Calculated properties

[r²SCAN] Y4HfZrZn6 in No. 12: electronic DOS in a window of about ±0.4 eV centered on the Fermi energy = 0.815 states/eV per atom
[BEEF-vdW] La2YLuPSbBi2 in Pm: electronic DOS in a window of about ±0.4 eV centered on the Fermi energy = 0.226 states/eV per atom
[HSE06] Al4CoNi in No. 10: electronic DOS in a window of about ±0.4 eV centered on the Fermi energy = 0.168 states/eV per atom, highest Γ-point phonon frequency of the simulation cell = 469.5 cm⁻¹
[MS0] TaMoB2 in No. 5: electronic DOS in a window of about ±0.4 eV centered on the Fermi energy = 0.335 states/eV per atom
[PBEsol] FePd2Pt in No. 69: electronic DOS in a window of about ±0.4 eV centered on the Fermi energy = 1.024 states/eV per atom, spin polarisation of the electronic states near the Fermi level = -26.67 %, highest Γ-point phonon frequency of the simulation cell = 232.5 cm⁻¹, largest local magnetic moment (spin contribution) = 3.239 Bohr magnetons
[r²SCAN] Hf4TeS in No. 38: electronic DOS in a window of about ±0.4 eV centered on the Fermi energy = 0.382 states/eV per atom, highest Γ-point phonon frequency of the simulation cell = 314.6 cm⁻¹
[LDA] cubic Laves phase TiCr2: electronic DOS in a window of about ±0.4 eV centered on the Fermi energy = 0.655 states/eV per atom
[HSE12] alpha-Ti in No. 194: electronic DOS in a window of about ±0.4 eV centered on the Fermi energy = 0.560 states/eV per atom
[optPBE-vdW] Ta6Cd3Ag in No. 38: electronic DOS in a window of about ±0.4 eV centered on the Fermi energy = 0.590 states/eV per atom
[vdW-DF-cx] Al6N2P2SbAs in No. 1: electronic DOS in a window of about ±0.4 eV centered on the Fermi energy = 0.077 states/eV per atom
[r²SCAN] CaRu2S5O in No. 8: electronic DOS in a window of about ±0.4 eV centered on the Fermi energy = 0.432 states/eV per atom, G_Hill = 46.19 GPa, E_VRH = 117.3 GPa, highest Γ-point phonon frequency of the simulation cell = 511.6 cm⁻¹, ν (Hill average) = 0.270, longitudinal sound velocity vl (polycrystalline) = 5.628 km/s
[r²SCAN] ZnPd2Si2 in No. 12: electronic DOS in a window of about ±0.4 eV centered on the Fermi energy = 0.286 states/eV per atom, highest Γ-point phonon frequency of the simulation cell = 381.0 cm⁻¹